Computed values

## V_O defect in amorphous In-Ga-Zn oxide, In/Ga/Zn = 5/1/6, simulation cell of 162 atoms, sample ID 2, Fermi level at the conduction band bottom, energies vs. ½O2
HISS results
remark: a learned potential made the glass; not checked against measurements
E_f at the most stable site (q = 0): 2.60 eV

## O vacancy in a stack of orthorhombic Hf0.5Zr0.5O2 between TiN(111) electrodes, mixed Ti/Zr site (3 Ti, 1 Zr), 1.1 Å from the electrode's outermost plane at interface 1, 6.3×10¹³ cm⁻²
HSE06 hybrid DFT results
remark: one site in one model; run without spin
number of electrons transferred from the defect to the electrode (Bader): 0.83

## (101) surface of α-cristobalite SiO2 with a single-silanol density of 4.9 nm⁻², surface O atom (bonded to H and Si, and to Mg of the adsorbate; 0.2 Å above the adsorbate-free surface's top heavy atom) beside intact adsorbed MgCp2, coverage 0.61 × 10¹⁴ cm⁻²
r2SCAN on r2SCAN+rVV10 geometries results
remark: partly dissociated, with a bond stretched by over 18%
ground-state Bader charge of O: -1.53 e
Bader charge of O with the core hole (hole charge included): -0.94 e

## indium zinc oxide (amorphous, 1 In per 3 Zn), O atom (bonded to 3 Zn; to 1 In and 3 Zn without the defect; 1.82 Å from the defect) at interstitial H (charge -1; as a hydroxyl; nearest metals Zn at 2.6 Å, In at 2.7 Å, In at 2.8 Å, Zn at 2.9 Å and Zn at 2.9 Å)
r2SCAN meta-GGA results
remark: such values missed their lab check; a learned potential made the glass; it may ionize in a larger cell; metals trap two of the electrons, and in HSE06 such forms are almost never as stable as charge +1
NQCC C_Q for ¹⁷O: 2.39 MHz
EFG asymmetry parameter η: 0.17

## the reaction NH2N* → NHN* + H* on Ir(211)
RPBE//rev-vdW-DF2 results
remark: not checked against measurements
reaction energy with each species adsorbed separately: -0.36 eV

## InGaZnO4 (IGZO) (space group No. 10), vacancy-W pair (V_Ga–W_In), Ga and Zn ordered in rows, charge +2, spin 1, on the In site with 6 O at a mean 2.19 Å, about C1 symmetry, nucleus: Ga with 5 O at 1.86 to 2.17 Å, 4.01 Å from the atom with the most spin
r2SCAN on HSE06 geometries results
⁶⁹Ga quadrupole coupling constant: -12.1 MHz
spin-up minus spin-down electron count in the atom's Voronoi cell: -0.011 electrons

## polar orthorhombic Hf0.5Zr0.5O2 whose cation sites are 3.12% Y and 3.12% Gd, with 1.56% of the O sites vacant to compensate, zero external stress, single Hf15Zr15YGdO63 SQS cell, lowest-lying free (unconstrained) switching path found, 32-f.u. cell
r2SCAN+rVV10 results
remark: not checked against measurements
polarisation switching barrier: 42.5 meV per formula unit

## mono-H-terminated Si(111), one H per top-layer Si, etch step (*Si)3SiH + H2O(g) + H2O(g) → (*Si)2SiH(OH) + *SiH + H2O(g) (H2O breaking the Si-Si back bond, with a second H2O as the proton's relay), 1.15 nm² surface cell
r2SCAN+rVV10 results
bond distance of the new Si–O bond in the final state: 1.67 Å
bond distance of the new Si–H bond in the final state: 1.50 Å